Computed values

Task: estimate the r2SCAN+rVV10 result for 81SiO2–12.5Al2O3–6.5Y2O3 glass (mol%) (remark: a learned potential made the glass).
Answer: density 2.71 g/cm³

Q: What does r2SCAN give for glassy Mo72Ni16Nb12 (remark: a learned potential made the glass; some cells are partly ordered)?
A: The density is 9.64 g/cm³.

Q: What does r2SCAN+rVV10 give for 68.4ZnO–31.6Ga2O3 glass (mol%) (remark: a learned potential made the glass)?
A: The density is 5.26 g/cm³.

Task: estimate the r2SCAN+rVV10 result for 50ZrO2–30TiO2–20PbO glass (mol%) (remark: a learned potential made the glass).
Answer: density 5.70 g/cm³

Task: estimate the r2SCAN+rVV10 result for 85.1SiO2–14.9B2O3 glass (mol%) (remark: a learned potential made the glass).
Answer: density 2.170 g/cm³, Young's modulus 54.556 GPa, mean coordination of the cations 3.738, mean bond length 1.569 Å and formation energy -2.846 eV/atom

Task: estimate the r2SCAN+rVV10 result for 95.3HfO2–4.7La2O3 glass (mol%) (remark: a learned potential made the glass).
Answer: density 9.169 g/cm³, Young's modulus 145.544 GPa, mean coordination of the cations 6.535, mean bond length 2.150 Å and formation energy -3.750 eV/atom

Q: What does r2SCAN+rVV10 give for 26.7La2O3–51.9HfO2–21.5Ta2O5 glass (mol%) (remark: a learned potential made the glass)?
A: The density is 7.746 g/cm³, the Young's modulus is 95.346 GPa, the mean coordination of the cations is 6.424, the mean bond length is 2.233 Å and the formation energy is -3.552 eV/atom.

Q: What does r2SCAN+rVV10 give for 43.9Nb2O5–56.1TiO2 glass (mol%) (remark: a learned potential made the glass)?
A: The density is 4.299 g/cm³, the Young's modulus is 84.274 GPa, the mean coordination of the cations is 5.565, the mean bond length is 1.941 Å and the formation energy is -2.997 eV/atom.

Q: What does r2SCAN+rVV10 give for 68.7SnO2–12In2O3–8.4Ga2O3–10.8ZnO glass (mol%) (remark: a learned potential made the glass)?
A: The density is 6.54 g/cm³.

Q: What does r2SCAN+rVV10 give for 80.4HfO2–13.8TiO2–5.8Al2O3 glass (mol%) (remark: a learned potential made the glass)?
A: The density is 8.298 g/cm³, the Young's modulus is 151.361 GPa, the mean coordination of the cations is 6.137, the mean bond length is 2.059 Å and the formation energy is -3.633 eV/atom.

Q: What does r2SCAN+rVV10 give for 56.2Ta2O5–32.8SiO2–10.9TiO2 glass (mol%) (remark: a learned potential made the glass)?
A: The density is 6.05 g/cm³.

Task: estimate the r2SCAN+rVV10 result for 28.2Al2O3–47.4HfO2–24.4MgO glass (mol%) (remark: a learned potential made the glass).
Answer: density 6.012 g/cm³, Young's modulus 149.738 GPa, mean coordination of the cations 5.303, mean bond length 1.981 Å and formation energy -3.382 eV/atom